Computed values

[DFT (PBEsol)] ordered Si0.75Ge0.25O2 (space group P1) (remark: doubtful): hole mass (harmonic mean over directions) = 4.380 m_e
[MACE-MPA-0 (machine-learned potential)] MnFe7B4 (space group Cmm2), (001) in-plane biaxial strain of -1.2%: volume = 8.8 Å³ per atom
[GFN1-xTB (tight binding)] rutile titanium(IV) oxide (space group P42/mnm), (001) in-plane biaxial strain of -1.5% (remark: without LO-TO splitting): top optical phonon = 701 cm⁻¹ [experimental value: unstrained TiO2 (rutile, P42/mnm): highest zone-centre phonon 826 cm⁻¹ (Raman-active B2g mode)]
[DFT (PBE)] Cu2CdGeTe4 (space group I-4), (110) in-plane biaxial strain of +1.5%: energy relative to the unstrained cell = 3.248 meV/atom, mean in-plane stress, positive in tension = 1.117 GPa
[DFT (PBEsol)] CeRhZn2In3 (space group P-4m2), on the lattice of CeRhCd2In3: mean distance to the nearest neighbour = 2.859 Å, mean distance from the Zn site to its 11 nearest neighbours = 3.118 Å
[DFT (r2SCAN)] gamma-Ge3N4 (space group Fd-3m), -1.5% biaxial strain in the (001) plane: energy relative to the unstrained cell = 6.273 meV/atom, mean in-plane stress, positive in tension = -6.938 GPa
[HSE06@PBE] Si3GeSn2 (space group I-4m2), at 1 GPa: computed smallest direct gap = 0.811 eV
[PET-MAD-S 1.6 (machine-learned potential)] ordered In0.5Ga0.5P0.5Sb0.5 (space group P3m1): energy of formation = -0.30 eV per atom